Computed values

low-density amorphous structure of InGaZnO4 at 5.24 grams per cubic centimetre, Zn atom (bonded to 4 O; 3.98 Å from the defect) at an O vacancy holding one H (charge +1; as H on metal; the missing O was bonded to 1 In, 1 Ga and 1 Zn; nearest metals Zn at 1.8 Å, In at 2.0 Å, Ga at 2.8 Å, Zn at 3.0 Å and Zn at 3.3 Å)
functional: HSE06 on r2SCAN geometries
remark: such values missed their lab check; a learned potential made the glass; the structure isn't a minimum in HSE06
nuclear quadrupole coupling constant C_Q of ⁶⁷Zn: -14.3 MHz

amorphous In-Ga-Zn oxide (In:Ga:Zn = 1:1:4), Zn atom (bonded to 4 O; 3.70 Å from the defect) at an O vacancy (charge +2; the missing O was bonded to 1 In, 1 Ga and 1 Zn; nearest metals Ga at 1.9 Å, In at 2.1 Å, Zn at 2.3 Å, Zn at 3.2 Å and Zn at 3.3 Å)
functional: r2SCAN
remark: such values missed their lab check; a learned potential made the glass; includes a lasting rearrangement of the glass
nuclear quadrupole coupling constant C_Q of ⁶⁷Zn: 23.5 MHz
quadrupole asymmetry parameter η: 0.47

amorphous phase of In-Ga-Zn-O with 2:1:1 cation stoichiometry, Zn atom (neighbours O at 1.98, 2.00, 2.11, 2.14 and 2.24 Å; nearest metal Ga at 2.85 Å; 2.56 Å from the defect) at interstitial H (charge +1; as a hydroxyl; nearest metals Ga at 2.4 Å, In at 2.5 Å, Zn at 2.6 Å, In at 2.6 Å and Zn at 3.0 Å)
functional: r2SCAN
remark: such values missed their lab check; a learned potential made the glass
nuclear quadrupole coupling constant C_Q of ⁶⁷Zn: -9.0 MHz
quadrupole asymmetry parameter η: 0.65

amorphous phase of In-Ga-Zn-O with 1:3:6 cation stoichiometry, Zn atom (bonded to 5 O at 1.96 to 2.35 Å), defect-free, melt-quenched sample 2
functional: r2SCAN
remark: such values missed their lab check; a learned potential made the glass; the sign means little, as η is near 1
nuclear quadrupole coupling constant C_Q of ⁶⁷Zn: -16.9 MHz
quadrupole asymmetry parameter η: 0.95

amorphous phase of In-Ga-Zn-O with 5:1:6 cation stoichiometry, Zn atom (bonded to 4 O; 3.66 Å from the defect) at an O vacancy holding one H (charge -1; as H on metal; the missing O was bonded to 3 In; nearest metals In at 1.9 Å, In at 2.2 Å, In at 2.4 Å, In at 2.5 Å and Ga at 3.6 Å)
functional: r2SCAN
remark: such values missed their lab check; a learned potential made the glass; it may ionize in a larger cell; metals trap two of the electrons, and in HSE06 such forms are almost never as stable as charge +1; includes a lasting rearrangement of the glass
nuclear quadrupole coupling constant C_Q of ⁶⁷Zn: 14.5 MHz
quadrupole asymmetry parameter η: 0.86